Within DFT-r2SCAN, Ni3RuY4 (I4/mmm) ((001) biaxial strain, ε = -0.75%) is found to have a V/N of 19 Å³/atom. Within DFT-PBEsol, In2GeS4 (I-4m2) (pressure: 4 GPa) is found to have a V/N of 20 Å³/atom.